First-principles data

RPBE gives S substituting for Co at the Σ11 (113)[1-10] symmetric tilt grain boundary in fluorite CoSi2 (1.07 solute atoms per nm²) (remark: not checked against measurements) a segregation energy from the same sort of site in bulk CoSi2 (negative if bound) at the most stable site of -0.72 eV.